low-density amorphous structure of InGaZnO4 at 5.53 grams per cubic centimetre, O atom (bonded to 1 In, 1 Ga and 1 Zn; 3.83 Å from the defect) at interstitial H (charge +1; as a hydroxyl; nearest metals In at 2.5 Å, In at 2.6 Å, Ga at 2.9 Å, In at 3.2 Å and In at 3.5 Å) by LAK on r2SCAN geometries (remark: such values missed their lab check; a learned potential made the glass) -> ¹⁷O QCC (C_Q) 5.12 MHz
amorphous Ga-Zn oxide (Ga:Zn = 1:2), O atom (bonded to 2 Ga and 2 Zn; 3.00 Å from the defect) at an O vacancy holding one H (charge +1; as H on metal; the missing O was bonded to 4 Zn; nearest metals Zn at 1.7 Å, Zn at 1.9 Å, Zn at 2.1 Å, Zn at 2.4 Å and Zn at 3.4 Å) by LAK on r2SCAN geometries (remark: such values missed their lab check; a learned potential made the glass) -> ¹⁷O QCC (C_Q) -3.52 MHz
amorphous Ga-Zn mixed oxide with a molar Ga-to-Zn ratio of 1:5, O atom (bonded to 1 Ga and 3 Zn; 2.49 Å from the defect) (the higher in coupling of 2 such) at an O vacancy holding one H (charge +1; as H on metal; the missing O was bonded to 5 Zn; nearest metals Zn at 1.9 Å, Zn at 2.3 Å, Zn at 2.3 Å, Zn at 2.4 Å and Zn at 2.7 Å) by HSE06 on r2SCAN geometries (remark: such values missed their lab check; a learned potential made the glass) -> ¹⁷O QCC (C_Q) -3.16 MHz
amorphous In-Ga-Zn oxide (In:Ga:Zn = 2:3:1), O atom (bonded to 1 In and 3 Ga; 3.13 Å from the defect) at an O vacancy (charge 0; the missing O was bonded to 1 In and 2 Ga; nearest metals Ga at 1.5 Å, In at 1.9 Å, Ga at 2.4 Å, Ga at 3.3 Å and Ga at 3.7 Å) by LAK on r2SCAN geometries (remark: such values missed their lab check; a learned potential made the glass) -> ¹⁷O QCC (C_Q) -3.08 MHz
In-Ga-Zn oxide (amorphous, 4:1:1 metal atomic ratio), O atom (bonded to 2 In and 1 Ga; to 3 In and 1 Ga without the defect; 3.48 Å from the defect) at an O vacancy (charge 0; the missing O was bonded to 4 In; nearest metals In at 2.0 Å, In at 2.1 Å, In at 2.5 Å, In at 2.7 Å and Ga at 3.4 Å) by r²SCAN (remark: such values missed their lab check; a learned potential made the glass; the sign means little, as η is near 1) -> ¹⁷O QCC (C_Q) 3.48 MHz, electric field gradient asymmetry parameter 0.95
amorphous In-Ga oxide (In:Ga = 1:2), O atom (bonded to 1 In and 3 Ga; 2.72 Å from the defect) at an O vacancy holding two H (charge 0; as two H on metals; the missing O was bonded to 2 In and 1 Ga; nearest metals Ga at 1.9 Å, Ga at 2.7 Å, In at 2.9 Å, Ga at 3.2 Å and In at 3.3 Å) by HSE06 on r2SCAN geometries (remark: such values missed their lab check; a learned potential made the glass) -> ¹⁷O QCC (C_Q) 3.01 MHz
amorphous In-Ga-Zn oxide (In:Ga:Zn = 10:1:1), O atom (bonded to 4 In; 3.42 Å from the defect) at an O vacancy (charge +2; the missing O was bonded to 2 In and 1 Zn; nearest metals Zn at 2.2 Å, In at 2.3 Å, In at 2.9 Å, Ga at 3.0 Å and In at 3.6 Å) by LAK on r2SCAN geometries (remark: such values missed their lab check; a learned potential made the glass) -> ¹⁷O QCC (C_Q) -3.64 MHz
amorphous In-Ga mixed oxide with a molar In-to-Ga ratio of 1:5, O atom (of a hydroxyl; neighbours Ga at 1.84 Å (which has 4 O), In at 2.15 Å (6 O); H at 0.987 Å; 0.99 Å from the defect) at interstitial H (charge +1; as a hydroxyl; nearest metals Ga at 2.2 Å, Ga at 2.5 Å, In at 2.6 Å, Ga at 2.8 Å and Ga at 3.0 Å) by r²SCAN (remark: such values missed their lab check; a learned potential made the glass) -> ¹⁷O QCC (C_Q) 6.07 MHz, electric field gradient asymmetry parameter 0.70
amorphous In-Zn mixed oxide with a molar In-to-Zn ratio of 1:2, O atom (bonded to 1 In and 3 Zn; 3.51 Å from the defect) at interstitial H (charge -1; as a hydroxyl; nearest metals Zn at 2.2 Å, Zn at 2.5 Å, Zn at 2.6 Å, In at 2.8 Å and In at 2.9 Å) by HSE06 on r2SCAN geometries (remark: such values missed their lab check; a learned potential made the glass; it may ionize in a larger cell; metals trap two of the electrons, and in HSE06 such forms are almost never as stable as charge +1) -> ¹⁷O QCC (C_Q) -2.01 MHz
In-Ga-Zn oxide (amorphous, 1:3:6 metal atomic ratio), O atom (bonded to 2 Ga and 2 Zn; 2.83 Å from the defect) at an O vacancy (charge +2; the missing O was bonded to 1 Ga and 2 Zn; nearest metals Zn at 2.3 Å, Zn at 2.4 Å, Zn at 2.9 Å, Ga at 3.0 Å and Ga at 3.1 Å) by r²SCAN (remark: such values missed their lab check; a learned potential made the glass; includes a lasting rearrangement of the glass; the sign means little, as η is near 1) -> ¹⁷O QCC (C_Q) 4.54 MHz, electric field gradient asymmetry parameter 0.90
amorphous In-Zn oxide (In:Zn = 5:1), O atom (neighbours In at 2.09 Å (which has 5 O), In at 2.12 Å (6 O), In at 2.20 Å (5 O), In at 2.39 Å (5 O); 2.7 Å from the defect) at interstitial H (charge -1; as H on metal; nearest metals In at 1.8 Å, In at 2.3 Å, In at 2.4 Å, In at 3.6 Å and In at 3.7 Å) by r²SCAN (remark: such values missed their lab check; a learned potential made the glass; usually not the lowest form at this charge; includes a lasting rearrangement of the glass) -> ¹⁷O QCC (C_Q) -1.50 MHz, electric field gradient asymmetry parameter 0.78
In-Ga-Zn oxide (amorphous, 3:1:1 metal atomic ratio), O atom (bonded to 3 In and 1 Zn; 3.95 Å from the defect) at an O vacancy holding one H (charge +1; as H on metal; the missing O was bonded to 3 In and 1 Zn; nearest metals In at 2.1 Å, In at 2.2 Å, Zn at 2.2 Å, In at 2.4 Å and Ga at 2.9 Å) by LAK on r2SCAN geometries (remark: such values missed their lab check; a learned potential made the glass) -> ¹⁷O QCC (C_Q) -1.05 MHz
amorphous form of In2O3, O atom (bonded to 4 In; 2.46 Å from the defect) at interstitial H (charge -1; as a hydroxyl; nearest metals In at 2.6 Å, In at 2.7 Å, In at 2.8 Å, In at 2.8 Å and In at 2.9 Å) by r²SCAN (remark: such values missed their lab check; a learned potential made the glass; metals trap two of the electrons, and in HSE06 such forms are almost never as stable as charge +1; includes a lasting rearrangement of the glass) -> ¹⁷O QCC (C_Q) 4.17 MHz, electric field gradient asymmetry parameter 0.39
amorphous In-Zn mixed oxide with a molar In-to-Zn ratio of 1:5, O atom (bonded to 4 Zn; 2.69 Å from the defect) at interstitial H (charge +1; as a hydroxyl; nearest metals Zn at 2.4 Å, Zn at 2.5 Å, Zn at 2.5 Å, Zn at 2.6 Å and Zn at 2.6 Å) by LAK on r2SCAN geometries (remark: such values missed their lab check; a learned potential made the glass; includes a lasting rearrangement of the glass) -> ¹⁷O QCC (C_Q) -1.49 MHz
In-Ga-Zn oxide (amorphous, 2:1:3 metal atomic ratio), O atom (bonded to 1 Ga and 3 Zn; 3.25 Å from the defect) at an O vacancy holding one H (charge +1; as H on metal; the missing O was bonded to 3 In; nearest metals In at 2.1 Å, In at 2.2 Å, In at 2.6 Å, Ga at 2.7 Å and Ga at 3.2 Å) by LAK on r2SCAN geometries (remark: such values missed their lab check; a learned potential made the glass; the sign means little, as η is near 1) -> ¹⁷O QCC (C_Q) 1.29 MHz
In-Ga-Zn oxide (amorphous, 3:2:1 metal atomic ratio), O atom (bonded to 3 In and 1 Zn at 2.09 to 2.19 Å), quenched, defect-free, sample ID 4 by r²SCAN (remark: such values missed their lab check; a learned potential made the glass) -> ¹⁷O QCC (C_Q) -2.60 MHz, electric field gradient asymmetry parameter 0.83
In-Ga-Zn oxide (amorphous, 5:1:6 metal atomic ratio), O atom (bonded to 2 In, 1 Ga and 1 Zn; to 3 In and 1 Ga without the defect; 2.76 Å from the defect) at an O vacancy holding one H (charge +1; as H on metal; the missing O was bonded to 2 In and 1 Ga; nearest metals Ga at 1.8 Å, In at 2.5 Å, In at 2.5 Å, Zn at 3.2 Å and In at 3.6 Å) by HSE06 on r2SCAN geometries (remark: such values missed their lab check; a learned potential made the glass) -> ¹⁷O QCC (C_Q) -4.37 MHz
amorphous Ga-Zn mixed oxide with a molar Ga-to-Zn ratio of 2:1, O atom (bonded to 2 Ga and 1 Zn; 3.52 Å from the defect) at interstitial H (charge -1; as a hydroxyl; nearest metals Ga at 2.4 Å, Ga at 2.6 Å, Ga at 2.9 Å, Zn at 3.0 Å and Ga at 3.1 Å) by LAK on r2SCAN geometries (remark: such values missed their lab check; a learned potential made the glass; metals trap two of the electrons) -> ¹⁷O QCC (C_Q) 4.35 MHz
amorphous form of Ga2O3, O atom (neighbours Ga at 1.87 Å (which has 4 O), Ga at 1.91 Å (4 O), Ga at 1.92 Å (3 O); 3.22 Å from the defect) at an O vacancy (charge 0; the missing O was bonded to 3 Ga; nearest metals Ga at 1.4 Å, Ga at 1.7 Å, Ga at 2.5 Å, Ga at 3.3 Å and Ga at 3.4 Å) by r²SCAN (remark: such values missed their lab check; a learned potential made the glass) -> ¹⁷O QCC (C_Q) 4.64 MHz, electric field gradient asymmetry parameter 0.77
In-Ga-Zn oxide (amorphous, 3:1:2 metal atomic ratio), O atom (bonded to 3 In and 1 Zn; 3.00 Å from the defect) at interstitial H (charge -1; as a hydroxyl; nearest metals Zn at 2.4 Å, Zn at 2.5 Å, Ga at 2.9 Å, Ga at 3.2 Å and In at 3.3 Å) by r²SCAN (remark: such values missed their lab check; a learned potential made the glass; it may ionize in a larger cell; metals trap two of the electrons, and in HSE06 such forms are almost never as stable as charge +1; includes a lasting rearrangement of the glass) -> ¹⁷O QCC (C_Q) -2.61 MHz, electric field gradient asymmetry parameter 0.48
In-Ga-Zn oxide (amorphous, 1:2:1 metal atomic ratio), O atom (bonded to 1 In, 1 Ga and 1 Zn; 2.66 Å from the defect) at an O vacancy holding one H (charge -1; as H on metal; the missing O was bonded to 1 In and 2 Ga; nearest metals Ga at 1.9 Å, In at 2.0 Å, Ga at 2.5 Å, Zn at 2.7 Å and In at 3.1 Å) by r²SCAN (remark: such values missed their lab check; a learned potential made the glass; metals trap two of the electrons, and in HSE06 such forms are almost never as stable as charge +1; includes a lasting rearrangement of the glass) -> ¹⁷O QCC (C_Q) 2.23 MHz, electric field gradient asymmetry parameter 0.81
amorphous Ga-Zn oxide (Ga:Zn = 5:1), O atom (bonded to 1 Ga and 2 Zn; 3.83 Å from the defect) at an O vacancy with two H 2.7 and 4.2 Å away (charge +2; as one H on metal and a hydroxyl; the missing O was bonded to 3 Ga; the metals nearest to the vacant site are Ga at 2.0 Å, Ga at 2.1 Å, Ga at 2.4 Å, Ga at 2.8 Å and Ga at 3.4 Å) by r²SCAN (remark: such values missed their lab check; a learned potential made the glass) -> ¹⁷O QCC (C_Q) 4.69 MHz, electric field gradient asymmetry parameter 0.73
In-Ga-Zn oxide (amorphous, 2:1:2 metal atomic ratio), O atom (bonded to 2 In and 2 Zn; 3.15 Å from the defect) at an O vacancy with one H 2.3 Å away (charge -1; as H on metal; the missing O was bonded to 2 In and 1 Zn; the metals nearest to the vacant site are In at 1.6 Å, In at 1.8 Å, Zn at 2.3 Å, Zn at 2.8 Å and Zn at 3.3 Å) by LAK on r2SCAN geometries (remark: such values missed their lab check; a learned potential made the glass; metals trap two of the electrons, and in HSE06 such forms are almost never as stable as charge +1) -> ¹⁷O QCC (C_Q) 3.98 MHz
amorphous In-Zn oxide (In:Zn = 2:1), O atom (bonded to 4 In and 1 Zn; 3.06 Å from the defect) at interstitial H (charge -1; as H on metal; nearest metals In at 1.9 Å, In at 1.9 Å, In at 2.5 Å, In at 3.1 Å and In at 3.4 Å) by HSE06 on r2SCAN geometries (remark: such values missed their lab check; a learned potential made the glass; the structure isn't a minimum in HSE06; usually not the lowest form at this charge; includes a lasting rearrangement of the glass) -> ¹⁷O QCC (C_Q) -1.56 MHz